crystal  space group  system  theory  length of lattice vector a [Å]  c [Å]  average nearest-neighbor distance at the 12-coordinate dopant site [Å]  atomic volume change ΔΩ/Ω$_0$ [%]
RuRhCo  P3m1  point defect $\mathrm{Pd_{Rh}}$, site fraction 1/9  GGA-PBEsol  2.627  6.321  2.650  0.290